Calculated properties

extra O atom at an interstitial site near the amorphous Al2O3/amorphous InGa3Zn2O8 interface, 4.4 Å past interface 1 into the amorphous InGa3Zn2O8, for q = +2 bound to 1 In + 2 O, for q = -2 bound to 1 Ga + 1 In + 1 Zn by r²SCAN (remark: one site in one model; the glass itself may hold the carrier; the defect moves or rebonds away from this site; its depth differs with its charge; the same calculation in HSE06 missed its lab check) -> (0/-2) charge transition level above the a-InGa3Zn2O8 VBM 0.65 eV
In on Hf's site near the interface of amorphous HfO2 on amorphous InGa3Zn2O8, 2.2 Å into the amorphous HfO2 from interface 2, at a site bonded to 6 O by HSE06 (remark: one site in one model; involves a charge at which the stack's own anions bond to each other; this method missed its lab check) -> (+1/-1) charge transition level above the a-InGa3Zn2O8 VBM 1.16 eV, separation between the amorphous InGa3Zn2O8 conduction-band edge and the +1/-1 trap level, EC − Et 1.70 eV, (+1/-1) charge transition level above the a-HfO2 VBM 1.08 eV, separation between the amorphous HfO2 conduction-band edge and the +1/-1 trap level, EC − Et 4.47 eV